Calculated properties

Compound; Symmetry; System; measured; Method; net magnetization [μB per atom]
tetragonal Pd₃NiRu₄Si₄; #121; -; -; HSE12; 0.60
orthorhombic AuPtRuV; #47; -; -; AM05; 0.11
orthorhombic nickelous oxide (NiO); #63; -; -; HSE06; 0.00
VPt3; Pm-3m; -3% uniaxial strain along [001]; unstrained VPt3 (Cu3Au type, Pm-3m): saturation moment per atom = 0.0253 μB (atomically ordered); GAM; 0.31
rutile VO2; P42/mnm; -; -; PBEsol+SOC; 0.33
orthorhombic GaFe₂B₂; #65; -; -; LDA; 0.47
Fe2CoMn2Ni; P4mm; on the lattice of Fe2CoPt2Ni; -; PBEsol+SOC; 2.42
orthorhombic GaFe₃; #71; -; -; PBEsol+SOC; 1.72
orthorhombic Mo₂TiReTe₈; #25; -; -; r2SCAN; 0.06
rhombohedral NdKSe₂; #166; -; -; PBEsol; 0.75
tetragonal Mn₂Ge; #139; -; -; PBEsol; 1.28
tetragonal Al₃Rh₂Mn; #123; +0.75% (001) biaxial strain; -; PBEsol; 0.27
Ta2MnVPt4; Cmmm; -; -; HISS; 0.54
trigonal VHf₂Se₄Te₂; #156; constrained to the Hf₂SnSe₄Te₂ lattice; -; rVV10; 0.14
PtTiCuAl; P42/mmc; -; -; PBEsol; 0.16
rhombohedral AlTiO₃; #148; -0.5% (0001) biaxial strain; -; GAM; 0.20